Calculated properties

We ran PBEsol on randomly distributed Al vacancies in Al1 Ni3 (space group Pm3̄m) (5.8 per 100 lattice sites, or 23% of the Al sites, begun with parallel moments) and found that its root-mean-square displacement of the atoms from their lattice sites is 0.06 Å and its largest principal strain against the perfect crystal at equal volume (in any cell, uncertain by up to 2 points) is 1.1 %. We ran PBEsol on F randomly substituted for Si in Si1 Ti1 (space group Pnma) (6.2 per 100 lattice sites, or 12% of the Si sites) (remark: many defects may have changed form on relaxing) and found that its root-mean-square displacement of the atoms from their lattice sites is 0.24 Å and its largest principal strain against the perfect crystal at equal volume (in any cell, uncertain by up to 2 points) is 0.9 %. We ran PBEsol on Cl randomly substituted for Co in Co1 Si2 (space group Fm3̄m) (2.9 per 100 lattice sites, or 9% of the Co sites) (remark: many defects may have changed form on relaxing) and found that its root-mean-square displacement of the atoms from their lattice sites is 0.20 Å and its largest principal strain against the perfect crystal at equal volume (in any cell, uncertain by up to 2 points) is 0.8 %. We ran PBEsol on randomly located oxygen interstitial defects (O_i) in Si2 Ti1 (space group Cmcm) (3.0 per 100 lattice sites, begun on the site that a later DFT search found) and found that its root-mean-square displacement of the atoms from their lattice sites is 0.09 Å, its largest principal strain against the perfect crystal at equal volume (in any cell, uncertain by up to 2 points) is 0.4 %, its mean number of Si neighbors of an interstitial is 2.1 and its mean number of Ti neighbors of an interstitial is 1.9. We ran PBEsol on Ti randomly substituted for Ir in Ir (space group Fm3̄m) (2.9 per 100 lattice sites) and found that its root-mean-square displacement of the atoms from their lattice sites is 0.02 Å and its largest principal strain against the perfect crystal at equal volume (in any cell, uncertain by up to 2 points) is 0.1 %. We ran PBEsol on Cl randomly substituted for Mo in Mo (space group Im3̄m) (6.0 per 100 lattice sites) and found that its root-mean-square displacement of the atoms from their lattice sites is 0.14 Å and its largest principal strain against the perfect crystal at equal volume (in any cell, uncertain by up to 2 points) is 0.2 %. We ran PBEsol on V randomly substituted for Ni in Ni1 Si1 (space group Pnma) (12.0 per 100 lattice sites, or 24% of the Ni sites, begun with parallel moments) (remark: a cell changed shape, which a film might not allow) and found that its root-mean-square displacement of the atoms from their lattice sites is 0.15 Å and its largest principal strain against the perfect crystal at equal volume (in any cell, uncertain by up to 2 points) is 10.0 %. We ran PBEsol on Zn randomly substituted for Rh in Rh (space group Fm3̄m) (12.0 per 100 lattice sites) and found that its root-mean-square displacement of the atoms from their lattice sites is 0.02 Å and its largest principal strain against the perfect crystal at equal volume (in any cell, uncertain by up to 2 points) is 0.1 %.